DFT results

With DFT-HSE06, we obtain for magnesium uranium fluoride (MgUF6) (Fm-3m) a computed direct gap Eg^dir of 3.61 eV.